{"formula": "monoclinic InAlMg2P2O10", "sg": "P2_1", "xc": "GGA-PBEsol", "remark": "doubtful: the cell and its end members may not have kept one structure", "energy of mixing from MgAlPO5 and MgInPO5 in the P21/c structure [meV/atom]": 15.04}
{"formula": "triclinic InAl3Mg4P4O20", "sg": "P1", "xc": "GGA-PBEsol", "remark": "doubtful: the cell and its end members may not have kept one structure", "energy of mixing from MgAlPO5 and MgInPO5 in the P21/c structure [meV/atom]": 10.90}